1. amorphous oxide of In and Ga in the atomic ratio 1:1, In atom (with a share of the trapped electrons; neighbours O at 2.02, 2.16, 2.38 and 2.53 Å; nearest metal In at 2.94 Å; 1.75 Å from the defect) at an O vacancy (charge 0; the missing O was bonded to 4 In; nearest metals In at 1.7 Å, In at 2.1 Å, In at 2.5 Å, In at 2.6 Å and Ga at 3.8 Å): LAK on r2SCAN geometries (remark: such values missed their lab check, which had only other elements; a learned potential made the glass; includes a lasting rearrangement of the glass) ¹¹⁵In quadrupole coupling C_Q (eQV_zz/h) -411 MHz, EFG asymmetry parameter η 0.44
2. gas-phase dissociative electron attachment e⁻ + Sn(allyl)Cl3 → Sn(allyl)Cl2 + Cl⁻: PBE0-D3(BJ)//ωB97X-D3(BJ) (remark: not checked against measurements) thermochemical threshold at 0 K 0.00 eV
3. clean Si(100)-p(2×2) surface with buckled dimers, etch step Br2(g) → 2 Br (each on 1 Si) (Br2 breaking its Br-Br bond), 1.18 nm² slab model: RPBE//r2SCAN+rVV10 (remark: not checked against measurements) product energy relative to the separated reactants -4.01 eV
4. amorphous oxide of In and Zn in the atomic ratio 1:3, O atom (neighbours Zn at 1.95 Å (which has 4 O), Zn at 2.01 Å (4 O), Zn at 2.01 Å (3 O), In at 2.08 Å (5 O); 2.77 Å from the defect) at an O vacancy (charge 0; the missing O was bonded to 1 In and 3 Zn; nearest metals Zn at 1.6 Å, Zn at 1.8 Å, In at 1.9 Å, Zn at 3.1 Å and Zn at 3.2 Å): r2SCAN meta-GGA (remark: not checked against measurements; a learned potential made the glass; it may ionize in a larger cell; with the core hole its sign may differ) O 1s BE shift (initial state only) vs. mean O BE of the defect-free film 0.13 eV, initial-state chemical shift of the O 1s XPS binding energy from the same atom's defect-free value 0.27 eV